Computed values

Q: What does PET-MAD-S 1.6 (machine-learned potential) give for SrScF5 (space group Immm)?
A: The compression modulus is 70 GPa.

Q: What does DFT-PBEsol give for InTaNi2 intermetallic (space group P4/mmm) (at the lattice parameters of AlTaNi2)?
A: The compression modulus is 299 GPa.